Sr$_{2}$C$_{3}$ in No. 12, nitrogen-for-carbon substitution
functional: a hydrogen-like model (on r2SCAN+rVV10's band mass)
remark: a hydrogen-like estimate
dopant donor level below the conduction-band bottom: 0.02 eV
defect's deepest level, from the nearer band edge: 0.02 eV

Cd$_{4}$Se$_{3}$S in No. 121, bromine-for-selenium substitution
functional: a hydrogen-like model (on r2SCAN's band mass)
remark: a hydrogen-like estimate
dopant donor level below the conduction-band bottom: 0.02 eV
defect's deepest level, from the nearer band edge: 0.02 eV